DFT results

Pb$_{2}$LaNbS$_{2}$O$_{4}$ (Pmm2)
functional: DFT (PBE)
remark: doubtful
directional harmonic mean hole mass ⟨1/m$_{h}$*⟩⁻¹: 0.968 m_0

Rb$_{4}$MoSe$_{4}$ (P$\bar{4}$3m)
functional: DFT (PBE)
directional harmonic mean hole mass ⟨1/m$_{h}$*⟩⁻¹: 2.132 m_0
largest local spin magnetic moment μ$_{spin}$: 1.449 μB

B$_{6}$P$_{5}$N (P31m)
functional: DFT (PBE)
directional harmonic mean hole mass ⟨1/m$_{h}$*⟩⁻¹: 0.390 m_0
energy of mixing ΔE$_{mix}$ (reference states: BN and BP, both in space group P63mc): 168.1 meV per atom

Na$_{2}$TaNbO$_{6}$ (R3)
functional: r2SCAN meta-GGA
remark: doubtful
directional harmonic mean hole mass ⟨1/m$_{h}$*⟩⁻¹: 4.045 m_0

ScInGa$_{2}$Al$_{4}$O$_{12}$ (Pm)
functional: vdW-DF-cx
remark: doubtful
directional harmonic mean hole mass ⟨1/m$_{h}$*⟩⁻¹: 3.123 m_0

In$_{3}$Al$_{2}$GaN$_{6}$ (Cm)
functional: DFT (PBE)
directional harmonic mean hole mass ⟨1/m$_{h}$*⟩⁻¹: 0.361 m_0
energy of mixing ΔE$_{mix}$ (reference states: InGaN$_{2}$ and InAlN$_{2}$, both in space group Cm): -2.016 meV per atom

Zn$_{4}$Sn$_{2}$SiGeN$_{8}$ (P1)
functional: r2SCAN meta-GGA
directional harmonic mean hole mass ⟨1/m$_{h}$*⟩⁻¹: 0.520 m_0
energy of mixing ΔE$_{mix}$ (reference states: Zn$_{2}$SnGeN$_{4}$ and Zn$_{2}$SnSiN$_{4}$, both in space group Pc): 2.414 meV per atom

NaLaSn$_{2}$O$_{6}$ (I$\bar{4}$2m)
functional: r2SCAN meta-GGA
remark: doubtful
directional harmonic mean hole mass ⟨1/m$_{h}$*⟩⁻¹: 1.716 m_0

Ga$_{2}$BSbP$_{2}$ (P1)
functional: PBE+D3
directional harmonic mean hole mass ⟨1/m$_{h}$*⟩⁻¹: 0.188 m_0

monoclinic KH$_{2}$N
functional: r2SCAN meta-GGA
remark: doubtful
directional harmonic mean hole mass ⟨1/m$_{h}$*⟩⁻¹: 1.519 m_0

Hg$_{3}$Mg$_{3}$SeS$_{5}$ (P31m)
functional: DFT-LDA
directional harmonic mean hole mass ⟨1/m$_{h}$*⟩⁻¹: 0.197 m_0

Mg$_{2}$PBr (P$\bar{6}$m2)
functional: DFT (PBEsol)
directional harmonic mean hole mass ⟨1/m$_{h}$*⟩⁻¹: 0.581 m_0
highest Γ-point phonon frequency of the simulation cell: 310.5 cm⁻¹

BiSc$_{3}$Se$_{2}$Te$_{4}$ (Pm)
functional: DFT (PBE)
directional harmonic mean hole mass ⟨1/m$_{h}$*⟩⁻¹: 0.368 m_0

KAuO$_{2}$ (P2$_{1}$/c)
functional: WC
directional harmonic mean hole mass ⟨1/m$_{h}$*⟩⁻¹: 1.367 m_0

La$_{2}$HfZrO$_{7}$ (Imma)
functional: DFT (PBE)
directional harmonic mean hole mass ⟨1/m$_{h}$*⟩⁻¹: 0.781 m_0
G$_{Hill}$: 85.23 GPa
VRH-averaged elastic modulus E: 216.9 GPa
highest Γ-point phonon frequency of the simulation cell: 725.5 cm⁻¹
energy of mixing ΔE$_{mix}$ (reference states: La$_{2}$Zr$_{2}$O$_{7}$ and La$_{2}$Hf$_{2}$O$_{7}$, both in space group Fd$\bar{3}$m): 0.121 meV per atom
Poisson's ratio (Voigt–Reuss–Hill average): 0.272

YScTa2O8 (P2)
functional: DFT (PBEsol)
remark: doubtful
directional harmonic mean hole mass ⟨1/m$_{h}$*⟩⁻¹: 2.747 m_0

H$_{2}$CuSO$_{5}$ (P$\bar{1}$), 2D form, 2-layer stack
functional: PBE+D3(BJ)
directional harmonic mean hole mass ⟨1/m$_{h}$*⟩⁻¹: 2.389 m_0
largest local spin magnetic moment μ$_{spin}$: 0.623 μB

antiperovskite Na$_{3}$OCl
functional: PW91
directional harmonic mean hole mass ⟨1/m$_{h}$*⟩⁻¹: 1.766 m_0

In$_{3}$AlGa$_{2}$N$_{6}$ (C2/m)
functional: DFT (PBE)
remark: doubtful
directional harmonic mean hole mass ⟨1/m$_{h}$*⟩⁻¹: 0.610 m_0

Ti$_{3}$SiO$_{8}$ (Immm)
functional: vdW-DF2
directional harmonic mean hole mass ⟨1/m$_{h}$*⟩⁻¹: 1.899 m_0

Al$_{4}$PAs$_{2}$Sb (R3m)
functional: DFT (PBE)
directional harmonic mean hole mass ⟨1/m$_{h}$*⟩⁻¹: 0.261 m_0
G$_{Hill}$: 37.59 GPa
VRH-averaged elastic modulus E: 94.37 GPa
elastic modulus C$_{11}$: 120.2 GPa
elastic modulus C$_{12}$: 38.38 GPa

ordered AlP$_{0.5}$As$_{0.5}$ (R3m)
functional: TPSS
directional harmonic mean hole mass ⟨1/m$_{h}$*⟩⁻¹: 0.293 m_0

ZrS$_{3}$, 2D form
functional: r2SCAN meta-GGA
remark: doubtful
directional harmonic mean hole mass ⟨1/m$_{h}$*⟩⁻¹: 0.634 m_0

CaH2O2 (P-3m1)
functional: r²SCAN+D3(BJ)
directional harmonic mean hole mass ⟨1/m$_{h}$*⟩⁻¹: 1.294 m_0

AlGa$_{2}$B$_{3}$N$_{3}$As$_{3}$ (P$\bar{6}$2m)
functional: optB88-vdW
directional harmonic mean hole mass ⟨1/m$_{h}$*⟩⁻¹: 0.223 m_0

Cs2Y2Hg2SeS5 (Amm2)
functional: DFT (PBEsol)
directional harmonic mean hole mass ⟨1/m$_{h}$*⟩⁻¹: 0.558 m_0
energy of mixing ΔE$_{mix}$ (reference states: CsYHgSe$_{3}$ and CsYHgS$_{3}$, both in space group Cmcm): 4.450 meV per atom

SnO (Pmn2$_{1}$)
functional: DFT-LDA
directional harmonic mean hole mass ⟨1/m$_{h}$*⟩⁻¹: 0.856 m_0

Ga$_{2}$CS (R3m)
functional: r2SCAN meta-GGA
directional harmonic mean hole mass ⟨1/m$_{h}$*⟩⁻¹: 0.295 m_0

SnSiGeC3 (Cm)
functional: DFT-LDA
directional harmonic mean hole mass ⟨1/m$_{h}$*⟩⁻¹: 0.464 m_0
energy of mixing ΔE$_{mix}$ (reference states: SnSi$_{2}$C$_{3}$ and SnGe$_{2}$C$_{3}$, both in space group P3m1): -2.292 meV per atom

GaYO$_{3}$ (R$\bar{3}$c)
functional: DFT (PBE)
directional harmonic mean hole mass ⟨1/m$_{h}$*⟩⁻¹: 1.182 m_0

KSbO$_{3}$ (R$\bar{3}$)
functional: DFT (PBE)
remark: doubtful
directional harmonic mean hole mass ⟨1/m$_{h}$*⟩⁻¹: 4.113 m_0

Mg$_{2}$ZnAl$_{2}$Si$_{3}$N$_{8}$ (Pm)
functional: DFT (PBEsol)
directional harmonic mean hole mass ⟨1/m$_{h}$*⟩⁻¹: 0.975 m_0
energy of mixing ΔE$_{mix}$ (reference states: Zn$_{3}$Al$_{2}$Si$_{3}$N$_{8}$ and Mg$_{3}$Al$_{2}$Si$_{3}$N$_{8}$, both in space group Pm): -1.187 meV per atom